Computed values

Crystal & Space group & Case & Functional & Remark & Result \\
\hline
Rb2GeClBr3 & Immm & - & PBEsol & doubtful & mean electronic relative permittivity 6.438; reflectance at 589 nm 18.20 %; extinction coefficient at 589 nm 0.314; long-wavelength refractive index (mean over directions) 2.537 \\
InAlAsSb & Pmc21 & - & PBEsol & - & bulk modulus 55 GPa \\
NaGdSe2 & R-3m & - & PBEsol & - & bulk modulus 40 GPa \\
Y2ZrO2 & I4/mmm & - & HSE06 & - & calculated band gap 0.00 eV \\
InGa4P2As3 & Imm2 & - & PBEsol & - & volume 22.6 Å³/atom \\
LaMnRuP2 & C2 & - & r2SCAN & - & density 7.026 g/cm³; mean distance to the nearest neighbour 2.412 Å; lattice constant a 5.645 Å; lattice constant b 16.95 Å; lattice constant c 5.992 Å; β of the conventional cell 118.0 ° \\
NaMgYI6 & P312 & - & SevenNet-l3i5+D3(BJ) (machine-learned potential) & - & bulk modulus 21 GPa \\
Os2Sb2TeS & P-1 & -2.4% uniaxial strain along [010] & MACE-MPA-0+D3(BJ) (machine-learned potential) & - & volume 20.0 Å³/atom \\